DFT results

InGaZnO<sub>4</sub> (amorphous), O atom (bonded to 1 Ga and 2 Zn; 3.38 Å from the defect) at an O vacancy (charge 0; the missing O was bonded to 2 In, 1 Ga and 1 Zn; nearest metals In at 1.9 Å, Zn at 2.0 Å, Ga at 2.0 Å, In at 2.1 Å and Zn at 3.3 Å)
functional: HSE06 on r²SCAN geometries
remark: such values missed their lab check; a learned potential made the glass
¹⁷O quadrupole coupling constant (C_Q): 4.94 MHz

gaseous HfCl4(C2H4)⁻, doublet, anion of: tetrachloro(ethylene)hafnium
functional: ωB97X-D3(BJ)
zero-point energy E<sub>ZP</sub>: 1.541 eV

gaseous TeF3, name: tellurium trifluoride
functional: r²SCAN-D4//ωB97X-D3(BJ)
remark: not checked against measurements
ionization energy without geometry relaxation: 10.47 eV
adiabatic ionisation energy: 8.52 eV
vertical electron affinity: 2.48 eV
vertical electron detachment energy of the anion: 2.98 eV

GaAl<sub>7</sub>N<sub>8</sub> (#8), boron atom occupying a gallium lattice site (B<sub>Ga</sub>), ordered alloy, at the chemical-potential limit that minimizes the defect formation energy, μ_B = -1.45 eV and μ_Ga = 0 eV referenced to the elements
functional: r²SCAN with HSE06 band edges
remark: not checked against measurements
charge-state +2 formation energy (E<sub>F</sub> at the VB maximum): 2.35 eV
charge-state +1 formation energy (E<sub>F</sub> at the VB maximum): 1.96 eV
charge-state 0 formation energy (E<sub>F</sub> at the VB maximum): 2.04 eV
charge-state -1 formation energy (E<sub>F</sub> at the VB maximum): 7.95 eV
charge-state -2 formation energy (E<sub>F</sub> at the VB maximum): 13.46 eV
ΔH<sub>f</sub> (E<sub>F</sub> = E<sub>VBM</sub> + E<sub>g</sub>/2): 2.04 eV

hydroxylated monoclinic ZrO<sub>2</sub>(-111) surface (4.5 bridging OH/nm²), Hf atom (in C7H12HfNO; bonded to O, N and 5 C, and to 2 O of the surface) of the adsorbed product of the step O-Hf(C5H5)(NMe2)2* + H2O → O-Hf(C5H5)(NMe2)(OH)* + HNMe2 (earlier: HfCp(NMe2)3 binds at O-H and loses NMe2 as HNMe2), areal coverage of 0.75 per square nanometer
functional: r²SCAN ΔSCF on r²SCAN+rVV10 geometries
remark: its lab check passed, but had no case like this; its calibration, in a metal, may not carry over; the product may have lower forms; less sure for a transition metal in a compound
Hf 4f7/2 BE (vs. E<sub>vac</sub> of the adsorbate-free surface, one-point calibration to experiment): 20.80 eV

CH<sub>3</sub>C(CH<sub>2</sub>)CH<sub>3</sub> adsorbed on the Mo (321) facet
functional: r²SCAN+rVV10//rev-vdW-DF2
remark: the same calculation in rev-vdW-DF2 missed its lab check on binding energies
harmonic-oscillator adsorption free energy at 10 Pa, 200 °C: -0.71 eV
harmonic-oscillator adsorption free energy at 10 Pa, 300 °C: -0.46 eV
harmonic-oscillator adsorption free energy at 10 Pa, 400 °C: -0.20 eV

reaction of AlI* with H* forming Al* and HI* on Al/Ni-terminated NiAl(110)
functional: rev-vdW-DF2
remark: this method missed its lab check; only an estimate, as no saddle converged
transition-state energy relative to the separately adsorbed reactants: 2.19 eV

rutile-phase TiO<sub>2</sub> containing 2 La in place of Ti and 1 vacant O site per 8 formula units, lowest-energy ordering identified, epitaxial (110) film strained biaxially by -2%, P1, parent rutile axes with a ≤ b
functional: LDA
remark: not checked against measurements; the rutile cell is probably only metastable; the rutile cell is partly reconstructed; for one orientation of the dopants
lattice constant a: 5.059 Å
lattice parameter b: 5.100 Å
lattice constant c: 2.999 Å
V per formula unit: 37.15 Å3
maximum absolute deviation of the lattice angles α, β, γ from 90°: 15.4 deg